Within DFT-r2SCAN, the (Te_P–Mg_Ga) defect complex in GaP (q = 0) is found to have a mean Bader charge on 3 P atoms at 3.0 Å from the defect centre of -1.07 e, a mean Bader charge on 3 Ga atoms at 3.3 Å from the defect centre of 0.76 e, a mean Bader charge on 2 Ga atoms at 4.0 Å from the defect centre of 0.80 e, a mean Bader charge on 3 Ga atoms at 4.8 Å from the defect centre of 0.79 e and a mean Bader charge on 3 P atoms at 5.1 Å from the defect centre of -0.79 e.